{"compound": "GaNi2CoY4", "space_group": "Pmm2, No. 25", "method": "HSE", "remark": "doubtful: it includes the strain energy of another functional's geometry", "ΔE_mix vs. Pmm2 Y4Co3Ga and Pmm2 Y4Ni3Ga [meV atom⁻¹]": 71.50}